Calculated properties

- orthorhombic Co₃Ni₅ (space group Pmm2): r2SCAN+rVV10 density of states N(E) averaged over approximately EF ± 0.4 eV 1.040 states/eV per atom, degree of spin polarisation around EF -74.07 %, largest atomic spin magnetic moment 1.988 Bohr magnetons
- orthorhombic Hf₂WPt (space group Cmmm): r²SCAN Debye temperature (elastic) 257.8 K
- trigonal InAl₂PSb₂ (space group P3m1): HSE06 cell volume per atom 28.0 Å³ per atom
- monoclinic Sc₃GaN₄ (space group C2/m), (010) surface plane, thickness t = 7.8 Å: HSE06 specific surface energy 2.77 J/m²